Calculated properties

We ran PBEsol on Na2LiF3 (Immm) and found that its relative permittivity ε_r (electronic contribution, averaged over directions) is 1.940 and its static refractive index n(0) averaged over directions is 1.393.
We ran PBEsol on AgNCO (R3m) and found that its m_h* (harmonic average over directions) is 1.197 mₑ.
When Sc2GaN3 (#71) is calculated with PBEsol, the calculated lowest direct band-gap energy E_dir is 1.674 eV.
When zinc-blende SiGe (+1% biaxial strain in the (001) plane) is calculated with PBEsol, the mean atomic volume is 21.5 Å³/atom.
When TiMoN2 (#44) is calculated with r2SCAN, the formation enthalpy is -1.23 eV per atom.
We ran r2SCAN on Al2PAs (#156) (-2.4% biaxial strain in the (11-20) plane) and found that its electron effective mass m* is 0.33 mₑ.
When NbMo (Pm-3m) is calculated with PBEsol, the bulk elastic modulus is 233 GPa.
When antifluorite K2PtCl6 is calculated with r2SCAN, the Voigt-Reuss-Hill Poisson ratio ν_VRH is 0.273, the polycrystalline P-wave velocity is 3.001 km/s, the transverse elastic wave velocity in the polycrystal is 1.678 km/s and the Debye temperature Θ_D from the average sound velocity is 187.8 K.
When CdSc2Se4 (#82) is calculated with LDA, the mean atomic volume is 27.1 Å³/atom.
We ran rVV10 on LiZnPS4 (#82) and found that its calculated lowest direct band-gap energy E_dir is 3.020 eV.
When La2Te2S (#164) is calculated with r2SCAN, the density ρ is 5.030 g/cm³, the mean nearest-neighbour distance is 3.108 Å, the a-axis length is 4.521 Å, the c-axis lattice parameter is 10.54 Å and the mean bond length between the Te site and its 4 nearest neighbours is 3.401 Å.
We ran WC on AlBAs2 (#115) (+2% biaxial strain in the (001) plane) and found that its m_h* (harmonic average over directions) is 0.212 mₑ.